First-principles data

wurtzite zinc(II) oxide, Zn-site Ru, N↑ − N↓ equivalent to 4 μB at q = +2 and 5 μB at q = +1, higher-lying local minimum at q = +2; HSE06 + one-dimensional multiphonon theory (remark: a lower electronic state was found; one vibration describes it poorly; other routes probably dominate; such values missed their lab check badly, and real capture can be far faster); direct nonradiative multiphonon hole capture cross section at T = 450 K, initial charge state +1: 4.4e-22 cm²; C_p (300 K, direct multiphonon capture, defect charge q = +1 before capture): 3.6e-16 cm³/s; local Arrhenius activation energy of the cross-section for capturing a hole at charge +1, near 300 K: 0.17 eV